{"formula": "tetragonal (P42/nmc) ZrO2 with La on 12.5% of the cation sites and compensating vacancies on 3.12% of the O sites, with the dopants clustered on neighbouring sites", "case": "unstrained Zr28La4O62 supercell", "xc": "DFT-r2SCAN", "remark": "not checked against measurements; the tetragonal cell is distorted, and is tetragonal only on average", "mean optical permittivity": 4.93}
{"formula": "P42/nmc Hf0.5Zr0.5O2 containing 3.12 cation% Al, 3.12 cation% Y and compensating vacancies on 1.56% of O sites", "case": "relaxed lattice parameters and positions (zero stress), one Hf15Zr15AlYO63 SQS, no configurational averaging", "xc": "DFT-r2SCAN", "remark": "not checked against measurements; the tetragonal cell is distorted, and is tetragonal only on average", "mean optical permittivity": 4.79}
{"formula": "tetragonal (P42/nmc) ZrO2 with La on 6.25% of the cation sites and compensating vacancies on 1.56% of the O sites, with the dopants filling adjacent cation planes in turn, normal to the polar phase's c axis", "case": "stress-free, Zr30La2O63 cell", "xc": "DFT-r2SCAN", "remark": "not checked against measurements", "mean optical permittivity": 5.03}
{"formula": "tetragonal (P42/nmc) HfO2 with Ti on 6.25% of the cation sites", "case": "clamped to the polar phase's (001) plane at -1% biaxial strain, in its own lowest orientation, one quasi-random Hf30Ti2O64 cell", "xc": "DFT-r2SCAN", "remark": "not checked against measurements; the tetragonal cell is distorted, and is tetragonal only on average", "mean optical permittivity": 4.79}
{"formula": "polar Pca2₁ phase of HfO2 with 12.5 cat.% Dy and compensating vacancies on 3.12% of O sites", "case": "relaxed lattice parameters and positions (zero stress), one Hf28Dy4O62 SQS, no configurational averaging", "xc": "r2SCAN+rVV10", "remark": "not checked against measurements", "mean optical permittivity": 4.61}
{"formula": "tetragonal (P42/nmc) ZrO2 with La on 6.25% of the cation sites, Gd on 6.25% of the cation sites and compensating vacancies on 3.12% of the O sites", "case": "stress-free, one quasi-random Zr28La2Gd2O62 cell", "xc": "r2SCAN+rVV10", "remark": "not checked against measurements", "mean optical permittivity": 4.99}
{"formula": "Sn-doped tetragonal HfO2 (P42/nmc) with 6.25% of the cation sites substituted", "case": "Hf30Sn2O64 SQS supercell, one configuration, matched to the polar phase's (111) plane at 0% biaxial strain, own lowest-energy orientation", "xc": "DFT-r2SCAN", "remark": "not checked against measurements; the tetragonal cell is distorted, and is tetragonal only on average", "mean optical permittivity": 4.68}
{"formula": "Ca-doped, O-deficient tetragonal HfO2 (P42/nmc) with Ca on 6.25% of cation sites and compensating vacancies on 3.12% of O sites", "case": "Hf30Ca2O62 SQS supercell, one configuration, matched to the polar phase's (111) plane at -2% biaxial strain, own lowest-energy orientation", "xc": "r2SCAN+rVV10", "remark": "not checked against measurements; the tetragonal cell is distorted, and is tetragonal only on average", "mean optical permittivity": 4.61}